First-principles data

With GGA-PBEsol, we obtain for the (100) surface of rubidium gold copper telluride Rb2AuCuTe2 (No. 12) (8.0 Å thick layer) a VBM depth below vacuum of 3.51 eV.